DFT results

* Mg2Ga2S5, free-standing 2D crystal, parallel bilayer, S-on-Ga stacking: HSE06+D3 calculated minimum vertical band gap 2.494 eV, interlayer binding energy Eb of the two sheets 0.213 J m⁻²
* GaAlSeS, free-standing 2D crystal, parallel bilayer, Se-on-S stacking: HISS calculated minimum vertical band gap 3.304 eV
* PbAt2, sheet, two layers, parallel, At over Pb: HSE12 calculated minimum vertical band gap 2.781 eV
* Sb2S2Te, free-standing 2D crystal, 2L, θ = 180°, S atop S: HSE06+D3 calculated minimum vertical band gap 1.540 eV, interlayer binding energy Eb of the two sheets 0.138 J m⁻²
* PbZnSeTe, sheet, two layers, turned 180°, Se over Zn: HSE06+D3 calculated minimum vertical band gap 1.668 eV, interlayer binding energy Eb of the two sheets 0.188 J m⁻²
* SnHgSe2, sheet, two layers, parallel, Se over Se: LDA (remark: doubtful: the gap is so narrow that the bands may be crossed or inverted) calculated minimum vertical band gap 0.338 eV
* boron monoselenide, free-standing 2D crystal, parallel bilayer, Se-on-B stacking: r2SCAN+rVV10 calculated minimum vertical band gap 3.263 eV
* nickel(IV) oxide, free-standing 2D crystal, 180°-twisted bilayer, O-on-Ni stacking: HSE06+D3 calculated minimum vertical band gap 3.028 eV, interlayer binding energy Eb of the two sheets 0.254 J m⁻²